[DFT-HSE06] HfO2 (space group Pca21), La on Hf's site, net spin 3 μB at charge +2 and 2 μB at charge +1 (remark: the same atoms are lower as another defect; the spin is unsure; from an extrapolated curve; such barriers missed their lab check, and real ones can be far lower): nonradiative hole capture barrier in the Marcus approximation, charge state +1 before capture = 0.15 eV
[r2SCAN-D4/SMD//B3LYP-D4 with no outer waters] the aqueous conversion of [Ce(CHO2)(H2O)7]²⁺ (dodecahedral, doublet, ligand bound by 1 carboxyl O) to [Ce(CHO2)(H2O)8]²⁺ (tricapped trigonal prismatic, doublet, ligand bound by 1 carboxyl O), balanced by liquid water; ligand, in any protonation state: formate (remark: not checked against measurements; Ce's f orbital was held fixed, which can move it by several kJ/mol): standard free energy change ΔG° at 25 °C = 0.5 kJ/mol
[DFT-r2SCAN] amorphous In-Zn oxide (In:Zn = 1:2), Zn atom (bonded to 4 O; 3.01 Å from the defect) at interstitial H (charge -1; as a hydroxyl; nearest metals Zn at 2.2 Å, Zn at 2.2 Å, Zn at 2.6 Å, In at 2.7 Å and In at 2.9 Å) (remark: not checked against measurements; a learned potential made the glass; it may ionize in a larger cell; metals trap two of the electrons, and in HSE06 such forms are almost never as stable as charge +1; without the cell's charged background, about 0.2 eV higher per unit of positive charge; with the core hole its sign may differ): initial-state ΔBE(Zn 1s) vs. the Zn mean in the defect-free film = 0.33 eV, initial-state Zn 1s core-level shift (CLS) from the same atom's binding energy in the pristine structure = 0.25 eV
[r2SCAN+rVV10] bare Mo(110), band of the rock of CH3 bonded to three Mo (mixed with the torsion of CH3 bonded to three Mo; the lower in wavenumber of 2 such; one mode per cell) at the reacting site after the step AlMe3 → AlMe2* + Me*, 1.1 nm² cell (remark: not checked against measurements; the product may have lower forms): out-of-plane IR intensity per cell = 0.0 km/mol
[DFT-HSE06] gallium nitride, substitutional Mn on the Ga site neighboring F at an interstitial site, in its lowest form at each charge (remark: not checked against measurements): lowest eigenvalue of the elastic dipole tensor in charge state 0 (positive for lattice expansion) = 5.6 eV, second-largest principal component of the elastic dipole tensor for charge state 0 (positive if the defect expands the lattice) = 7.7 eV, highest principal component of the elastic dipole tensor, P_max (charge state 0, positive for expansion of the host) = 12.3 eV
[DFT-PBEsol] α-cristobalite SiO2(101) with 4.9 single silanols per nm², band of the Si-O stretch of O bonded to Mo and Si (mixed with the Mo-O stretch of O bonded to Mo and Si; one mode per cell) at the reacting site after the step O-MoCl4* + NH3 → O-MoCl3(NH2)* + HCl (earlier: MoCl5 binds at O-H and loses Cl as HCl), 1.6 nm² cell (remark: not checked against measurements; the product may have lower forms): out-of-plane IR intensity per cell = 390 km/mol
[PBEsol ΔSCF on r2SCAN geometries] β-gallium oxide (space group C2/m), substitutional Al on the Ga site neighboring substitutional Zr on the Ga site, charge +1, on the Ga site with 6 O at 1.94 to 2.07 Å, atom: Zr with 6 O at 2.02 to 2.20 Å, part of the defect (remark: such values missed their lab check, which had only other elements): ΔEB(Zr 3d) relative to Zr_Ga (q = +1) = 0.02 eV
[r2SCAN ΔSCF on HSE06+D3(BJ) geometries] a-Al2O3 on monolayer WSe2, O atom (bonded to 2 Al at 1.74 to 1.84 Å with an angle of 106°; 0.0 Å from the defect's centre; 1.4 Å into the amorphous Al2O3 from the interface) at an O dangling bond (backed by one Al) (charge -1; 1.4 Å into the amorphous Al2O3 from the interface) in a stack (remark: atoms' shifts narrowly missed their lab check; one small model of the interface; includes a wider rearrangement of the stack; a bond of the stack has broken): core-level shift (CLS) of O 1s from its mean binding energy inside the pristine (defect-free) amorphous Al2O3 = -2.29 eV
[r2SCAN+rVV10] H/Si(111) (H-capped everywhere but the reacting site), band of the Si-Cl stretch of Cl bonded to Si (one mode per cell) at the reacting site after the step SiHCl3(g) → SiHCl2* + Cl* (at two neighbouring top atoms (bare Si and bare Si)), 1.2 nm² cell (remark: the product may have lower forms): vibrational frequency in the harmonic approximation = 516 cm^-1, harmonic freq. (deuterated, H → D) = 516 cm^-1
[DFT-HSE06] normal Ge–Ge bond carrying an added F atom close to the Ge(001)/GeO2 interface, 1.1 Å into the Ge from interface 1 (remark: one site in one model; not checked against measurements): binding energy referenced to interstitial fluorine 7.5 Å inside the germanium (positive when bound, Fermi level at the germanium valence band edge) = 0.94 eV, binding energy relative to interstitial F at a depth of 7.5 Å in the Ge (positive if bound) with the Fermi level at Ge midgap = 0.55 eV, fluorine binding energy relative to its interstitial position 7.5 Å into the germanium (Fermi energy at the conduction-band minimum of Ge, positive if favourable) = 0.55 eV
[DFT-r2SCAN] a-In–Ga–Zn–O with cation ratio In:Ga:Zn = 3:1:1, O atom (bonded to 3 In and 1 Ga; 3.76 Å from the defect) at interstitial H (charge -1; as H on metal; nearest metals In at 1.8 Å, In at 2.0 Å, Ga at 3.2 Å, Zn at 3.3 Å and Ga at 3.5 Å) (remark: not checked against measurements; a learned potential made the glass; usually not the lowest form at this charge; without the cell's charged background, about 0.2 eV higher per unit of positive charge; with the core hole its sign may differ): initial-state ΔBE(O 1s) vs. the O mean in the defect-free film = 0.35 eV, initial-state O 1s core-level shift (CLS) from the same atom's binding energy in the pristine structure = -0.01 eV
[HSE06-D3(BJ)//r2SCAN+rVV10] hydroxylated α-Al2O3(0001) slab carrying 15.3 bridging OH groups per square nanometre, reaction O-H* + LaCp3 → O-La(C5H5)2* + CpH (first ligand exchange), 1.37 nm² cell: lowest unoccupied orbital energy of the slab on the vacuum scale after the step, once any gaseous product has left = -1.50 eV
[r2SCAN molecular dynamics] β-Si3N4(0001) with 6.0 NH2 and 6.0 NH per nm² and a NH2-for-Cl exchange density of 6.0 nm⁻², one impact of a neutral 25 eV Ar atom, incident along the normal, on a line that passes 0.08 Å from H 0.7 Å above the top and 0.49 Å from N 0.1 Å below the top, slab at 0 K, depths below the host's highest atom, negative above it (remark: one trajectory, not a mean): ΔE_pot(t = 240.3 fs) = 7.36 eV, ΔE_pot(t = 280.3 fs) = 6.98 eV
[harmonic transition-state theory on rev-vdW-DF2] the reaction CH3CH2CHC* → CH3CHCHC* + H* on Co/Si-terminated CoSi2(110) (remark: this method missed its lab check on barriers): decadic logarithm of the forward rate coefficient in s⁻¹ at 200 °C = 3.9, decadic logarithm of the forward rate coefficient in s⁻¹ at 300 °C = 5.3, decadic logarithm of the forward rate coefficient in s⁻¹ at 400 °C = 6.3, log10(k_rev/s⁻¹) at 300 °C, per site at unit coverages = 6.9
[HISS] O vacancy with 2 N in place of 2 O beside it near the interface of amorphous Al2O3 on monolayer MoS2, 1.5 Å into the amorphous Al2O3 from interface 1 (remark: one site in one model; a metastable level in HSE06; includes a wider rearrangement of the stack; the same calculation in HSE06 missed its lab check): trap energy above the valence band of 1L MoS2, +2/+1 transition = 0.47 eV
[DFT-HSE06] substitutional N on an O site with added F near the amorphous Al2O3/amorphous InGaZnO4 interface, 0.2 Å into the amorphous InGaZnO4 from interface 1 (remark: one site in one model; its depth differs with its charge; not checked against measurements): fluorine binding energy with respect to interstitial F 6.3 Å into amorphous InGaZnO4 (positive = bound), Fermi level at the conduction-band minimum of amorphous InGaZnO4 = 0.51 eV
[PBEsol on HSE06 geometries] monoclinic zirconia (space group P21/c), substitutional Nb on the Zr site neighboring substitutional Si on the Zr site, charge 0, spin 1/2, about C1 symmetry, nucleus: Zr with 7 O at 2.03 to 2.31 Å, 3.94 Å from the atom with the most spin: integrated spin magnetization in the atom's Voronoi volume = 0.007 electrons
[RPBE ΔSCF on r2SCAN+rVV10 geometries] clean NiAl(110) slab, Cl atom (bonded to W) of intact adsorbed WCl6, coverage 1.08 per nm² (remark: its lab check passed, but had no case like this; partly dissociated, with a bond stretched by over 18%; may be in another magnetic state; at best metastable, as a reacted form is lower; a charge-transfer final state, so the main line may lie higher): Cl 2p3/2 core-level binding energy relative to EF (calibrated against one experimental peak) = 197.57 eV
[r2SCAN ΔSCF on r2SCAN+rVV10 geometries] clean (110) surface of tungsten, C atom (bonded to 2 H, C and I) of intact adsorbed EtI, coverage 0.88 per nm² (remark: its lab check passed, but had no case like this; at best metastable, as a reacted form is lower): C 1s core-level binding energy relative to EF (calibrated against one experimental peak) = 283.96 eV
[RPBE//rev-vdW-DF2] reaction Ru(Me-amd)2(CO)2* → Ru(Me-amd)2(CO)* + CO* on Ru(0001) precovered with 10.1 H per nm², 1.59 nm² cell, Me-amd: N,N'-dimethylacetamidinate (remark: the search may have missed a lower arrangement of the layer; the reactant is unbound in this method, so this means little): Ea from the adsorbed reactant = 0.44 eV
[PBEsol on rescaled r2SCAN geometries] TaC (space group Fm-3m), free-standing 1.34 nm thick (100) film, 6 atomic layers, 300 K, current along [011] (remark: not checked against measurements): ballistic conductance per unit width = 16.9 G₀/nm, ballistic conductance per unit area = 0.982 ×10¹⁵ S/m², ballistic conductance per unit area normalised by its bulk value = 0.907, relative conductivity σ/σ_bulk (constant-τ approximation, same τ for both) = 0.819
[CCSD(T) with measured sublimation enthalpies and rev-vdW-DF2's formation energy of the solid] reaction Mo(CO)6(g) + 8 SiHCl3(g) → MoSi2(s) + 6 SiCl4(g) + 6 CO(g) + 4 H2(g), per Mo(CO)6 consumed: change in enthalpy on reaction, ΔH, at 298 K = 0.90 eV
[DFT-r2SCAN] HZO (space group Pc), substitutional C on the O site neighboring substitutional La on the Zr site, an ordered alloy, in its lowest form at each charge (remark: not checked against measurements): min eig(Pij), elastic dipole tensor, q = +1, EF − E_VBM = 0 (positive for expansion) = 10.5 eV, middle principal elastic dipole moment at charge +1, Fermi level at VBM (sign convention: positive expands the crystal) = 17.4 eV, most positive principal value of the elastic dipole tensor for charge state +1, Fermi level pinned at the VBM (positive for an expansive defect) = 34.7 eV
[rev-vdW-DF2] reaction Rh(acac)(cod)* → Rh(cod)* + acac* on Rh(211) precovered with 5.6 Al per nm², 1.78 nm² cell, acac: acetylacetonate, cod: 1,5-cyclooctadiene (remark: this method missed its lab check on clean surfaces' barriers; no saddle was found on the path): highest energy on the proposed pathway, relative to the vapour-phase reactant = -3.21 eV